Calculated properties

compound  functional  work of separation per unit area [J/m^2]  minimum atom–atom distance between film and substrate [Å]  interface dipole [eV]
P-3m1 SrMg2Bi2(10-11) on I-42m Zr3GeO8(103)  r2SCAN+rVV10  1.78  1.95  -1.18